Simulation summary

Crystal & System & Functional & Remark & Result \\
\hline
phenol adsorbed on bare NiSi(010), in the setting Pnma, whose b is the shortest axis & undissociated, 0.89 molecules/nm² & rev-vdW-DF2 & may include a relaxation of the slab itself; the thin slab distorts; the surface is metastable, as it has a lower form & shortest adsorbate–surface C–Si distance 1.98 angstrom \\
COH adsorbed on Si/Ti-terminated C54-TiSi2(131) (axes a < b < c) & - & rev-vdW-DF2 & - & shortest C-Si distance (adsorbate C, surface Si) 1.84 angstrom; shortest C-Ti distance (adsorbate C, surface Ti) 2.02 angstrom; shortest O-Ti distance (adsorbate O, surface Ti) 2.18 angstrom; r(C–O) within the adsorbate 1.43 angstrom; r(O–H) within the adsorbate 0.98 angstrom \\
Co/Si-terminated CoSi2(110) with adsorbed CH3C(CH2)OH & - & rev-vdW-DF2 & - & shortest C-Si distance (adsorbate C, surface Si) 1.95 angstrom; shortest O-Co distance (adsorbate O, surface Co) 2.15 angstrom; d_C–C of the adsorbed species 1.52 angstrom; r(C–O) within the adsorbate 1.49 angstrom \\
C6H6 on Si-terminated tetragonal MoSi2(112) with 16.9 preadsorbed Si atoms/nm² & simulation cell of 1.24 nm² in the surface plane & rev-vdW-DF2 & the surface itself rearranges; the layer rearranges into a lower form than its reference; the layer has a lower arrangement that the search missed & shortest C-Si distance (adsorbate C, surface Si) 1.98 angstrom; maximum C–C bond distance in the adsorbate 1.50 angstrom \\
C2 on the Si-terminated (111) surface of NiSi2 & - & rev-vdW-DF2 & - & shortest C-Si distance (adsorbate C, surface Si) 1.85 angstrom; shortest C-Ni distance (adsorbate C, surface Ni) 2.20 angstrom; d_C–C of the adsorbed species 1.27 angstrom \\